- fragmentation of adsorbed NH2 into adsorbed NH and one hydrogen adatom on the Si-terminated (112) face of tetragonal MoSi2 with silicon predeposited at an areal density of 16.9 atoms/nm², slab cell with a surface area of 1.24 nm²: harmonic transition-state theory on rev-vdW-DF2 (remark: this method missed its lab check on clean surfaces' barriers; the surface itself rearranges; the layer rearranges into a lower form than its reference; the layer has a lower arrangement that the search missed; counts from the reactant's rearranged layer) base-10 logarithm of the forward reaction rate constant in s⁻¹ at 200 °C 1.8, base-10 logarithm of the forward reaction rate constant in s⁻¹ at 300 °C 3.8, base-10 logarithm of the forward reaction rate constant in s⁻¹ at 400 °C 5.1
- HfSiO4 in I41/amd, vanadium (V, which isn't a vacancy) on Hf's site, charge -1, spin 1, about Cs symmetry, nucleus: V with 7 O at 2.01 to 2.28 Å, part of the defect and with the most spin: PBEsol on HSE06 geometries (remark: not checked against measurements) vanadium-51 quadrupolar coupling CQ 8.56 MHz
- a-In–Ga–Zn–O with cation ratio In:Ga:Zn = 2:3:1, O atom (bonded to 1 In, 1 Ga and 1 Zn; 2.84 Å from the defect) at an O vacancy with one H 3.4 Å away (charge -1; as H on metal; the missing O was bonded to 2 In, 1 Ga and 1 Zn; the metals nearest to the vacant site are In at 1.5 Å, In at 1.8 Å, In at 2.6 Å, In at 2.8 Å and Ga at 3.4 Å): HSE06 on r2SCAN geometries (remark: such values missed their lab check; a learned potential made the glass; metals trap two of the electrons, and in HSE06 such forms are almost never as stable as charge +1) ¹⁷O quadrupole coupling constant (C_Q) 5.40 MHz
- a-In–Ga–Zn–O with cation ratio In:Ga:Zn = 3:1:1, O atom (bonded to 2 In and 1 Ga; 3.39 Å from the defect) at interstitial H (charge +1; as a hydroxyl; nearest metals In at 2.6 Å, Ga at 2.7 Å, In at 2.7 Å, In at 2.9 Å and In at 3.0 Å): r2SCAN (remark: such values missed their lab check; a learned potential made the glass) ¹⁷O quadrupole coupling constant (C_Q) 2.33 MHz, EFG asymmetry parameter η 0.59
- gaseous GeH3(tBu), name: (tert-butyl)germane: G0W0@ωB97X-D3(BJ)//ωB97X-D3(BJ) (remark: not checked against measurements) binding energy of occupied level 10, counted from the highest, with levels of like energy grouped 22.4 eV, binding energy of occupied level 11, counted from the highest, with levels of like energy grouped 25.4 eV
- gallium monoarsenide (GaAs), Re dopant on a Ga site (Re_Ga), most stable configuration of each charge state: HSE06 principal value of the isotropic elastic dipole tensor, P, for q = 0 (positive = expansive) -0.6 eV
- gallium mononitride (GaN), Rh dopant on a Ga site (Rh_Ga), charge 0, spin 1, about C3v symmetry, nucleus: N with 4 Ga at 1.94 to 1.95 Å, 4.93 Å from the atom with the most spin, mean of 6 alike: HSE06 isotropic part of the nitrogen-14 hyperfine tensor 1.87 MHz, ¹⁴N anisotropic hyperfine constant b (A∥ = a + 2b) 0.32 MHz, ¹⁴N NQCC -0.20 MHz, EFG asymmetry parameter η 0.32, spin-up minus spin-down electron count in the atom's Voronoi cell 0.011 electrons, Ns↑ − Ns↓ in the atom's PAW sphere 0.001 electrons
- sapphire (aluminium oxide), Mo dopant on an Al site (Mo_Al), total spin moment of 1 μB in the -2 charge state and 0 μB in the -3 charge state: r2SCAN (remark: one charge would lose its carrier to a band; such values missed their lab check) energy released on relaxing charge state -2 from the equilibrium geometry of charge state -3 to its own 1.08 eV, dimensionless Huang–Rhys coupling constant S for the defect relaxing in charge state -2 from its charge -3 geometry 14, ħω_eff, charge state q = -2, along the -2/-3 configuration coordinate 69 meV, energy released on relaxing charge state -3 from the equilibrium geometry of charge state -2 to its own 1.04 eV, dimensionless Huang–Rhys coupling constant S for the defect relaxing in charge state -3 from its charge -2 geometry 13, ħω_eff, charge state q = -3, along the -2/-3 configuration coordinate 67 meV